* wz-AlN with a cation-site Sc concentration of 25%, (0001) film, +2% biaxial strain, one Al36Sc12N48 SQS, single-domain: DFT (LDA) (remark: not checked against measurements) e33 piezoelectric coefficient 3.25 C/m2, e31 piezoelectric coefficient -0.76 C/m2, e15 piezoelectric coefficient -0.16 C/m2, thin-film piezoelectric stress constant e31,f (clamped) -3.22 C/m2
* InGaZnO4 in the amorphous phase, O atom (bonded to 1 In and 3 Ga; to 1 In and 2 Ga without the defect; 2.76 Å from the defect) at an O vacancy (charge 0; the missing O was bonded to 2 Ga and 1 Zn; nearest metals Ga at 1.1 Å, Zn at 2.1 Å, Ga at 2.8 Å, Ga at 3.0 Å and Ga at 3.2 Å): DFT-r2SCAN (remark: such values missed their lab check; a learned potential made the glass; the sign means little, as η is near 1) ¹⁷O QCC (C_Q) -0.87 MHz, quadrupolar asymmetry parameter η_Q 0.99
* wz-GaN with a cation-site Gd concentration of 16.7%, unstressed, disorder represented by a single Ga40Gd8N48 quasirandom cell: DFT-HSE06 (remark: not checked against measurements) piezoelectrically stiffened longitudinal sound velocity along the c axis 6.76 km/s
* (2×1)-reconstructed Si(100) surface with one Si–OH and one Si–H per dimer, all Si–OH on the same side of the row, N atom (in C12H33HfN4; bonded to H, 2 C and Hf) of reacted Hf(NEtMe)4 (turned into C12H33HfN4 (with H from the slab, on O)), surface coverage 0.42 nm⁻²: HSE06 ΔSCF on r2SCAN+rVV10 geometries (remark: its lab check passed, but had no case like this; other products may be lower) N 1s binding energy (referenced to the vacuum level of the adsorbate-free surface, calibrated to one measured line) 404.46 eV
* ionizing electron–RuO(OH)2 collision in the gas phase that yields the RuO(OH) cation, a neutral OH fragment and 2 free electrons: CCSD(T)//ωB97X-D3(BJ) (remark: not checked against measurements; some of this molecule's thresholds have a large triples correction; a ground state's spin is unsure) thermodynamic threshold energy at 0 K 11.67 eV
* Os⁺ + F⁻ ion-pair channel in gas-phase electron–OsF collisions: PBE0-D3(BJ)//ωB97X-D3(BJ) (remark: not checked against measurements; includes a large, rough spin-orbit shift) thermodynamic threshold energy at 0 K 9.40 eV
* C (Fd-3m), Sc on C's site, charge -1, no free-carrier scattering: PBEsol (partly with r2SCAN force constants) + T-matrix and Boltzmann transport (remark: the same calculation in r2SCAN missed its lab check on dopants that give free carriers; may not be converged in the phonon mesh; rough, as it's largely extrapolated to long waves; from a small supercell, whose images affect the defect strongly) κ_L at 300 K with 1 × 10²¹ defects/cm³ 107 W/(m·K)
* amorphous Si3N4 with 4.3 NH2 and 4.3 NH per 100 Å² of surface, reaction [C2H2N3]* + Ru(tmm)(CO)3 → [C2H2N3]Ru(tmm)(CO)2* + CO (Ru(tmm)(CO)3 = tricarbonyl(trimethylenemethane)ruthenium) at a full inhibitor layer of 1,2,4-triazole (bound by triazole + NH2* → C2H2N3* + NH3; 3.4 per nm²), less one molecule per cell,, supercell area 1.16 nm², p_gas = 10 Pa: transition-state theory on HSE06-D3(BJ)//r2SCAN+rVV10 (remark: not checked against measurements; from a constrained structure, not a true saddle; its edge-sharing tetrahedra may be unusually reactive; one patch of a glass that a learned potential made; the slab has a lower form; with estimated vibrations) activation energy of the reaction from the adsorbed state, from the local Arrhenius slope at 250 °C 1.12 eV, log10 of the surface reaction rate constant relative to the adsorbed state, k in s⁻¹, T = 250 °C 2.7, log10 of the rate constant of the reverse reaction in s⁻¹ at 250 °C 10.5, log10 of the fraction of impinging molecules that react at 250 °C -8.2